Calculated properties

formula & system & theory & remark & result \\
\hline
amorphous SiO$_{2}$ with 4.1×10¹⁴ OH/cm² & tetrakis(dimethylamido)hafnium adsorbed on a full inhibitor layer of tris(dimethylamino)(methyl)silane (bound by SiMe(NMe2)3 + H* → SiC5H15N2* + C2H7N; 1.4 per nm²), less one molecule per cell,, 1.45 nm² surface unit cell, gas-phase pressure of 10 Pa & transition-state theory on r2SCAN+rVV10 & not checked against measurements; one patch of a glass that a learned potential made; the slab has a lower form; with estimated vibrations & log10 θ$_{eq}$ of the intact molecule at 250 °C, neglecting reactions -4.1 \\
bare W(110) & MoCl5 adsorbed on a full inhibitor layer of hexafluoroacetylacetone (enol) (bound by Hhfac → C5HO2F6* + ½ H2; 2.0 per nm²), less one molecule per cell,, 1.48 nm² cell, gas at 10 Pa & transition-state theory on r2SCAN+rVV10 & not checked against measurements; with estimated vibrations & log10 θ$_{eq}$ of the intact molecule at 400 °C, neglecting reactions 0.0 \\
a-Si$_{3}$N$_{4}$ with 4.3 NH$_{2}$/nm² and 4.3 NH/nm² & dicarbonyl(methylcyclopentadienyl)(nitrosyl)molybdenum adsorbed on a full inhibitor layer of acetylacetone (enol) (bound by Hacac + NH2* → C5H7O2* + NH3; 3.4 per nm²), less one molecule per cell,, 1.16 nm² surface unit cell, gas-phase pressure of 10 Pa & transition-state theory on HSE06-D3(BJ)//r2SCAN+rVV10 & not checked against measurements; one patch of a glass that a learned potential made; the slab has a lower form; with estimated vibrations & log10 θ$_{eq}$ of the intact molecule at 250 °C, neglecting reactions -6.7 \\
bare ruthenium(0001) & tetrakis(ethylmethylamido)hafnium adsorbed on a full inhibitor layer of butanal (bound by butanal → C4H7O* + ½ H2; 3.8 per nm²), less one molecule per cell,, 1.57 nm² surface unit cell, gas-phase pressure of 10 Pa & transition-state theory on rev-vdW-DF2//r2SCAN+rVV10 & not checked against measurements; with estimated vibrations & log10 θ$_{eq}$ of the intact molecule at 250 °C, neglecting reactions -8.2 \\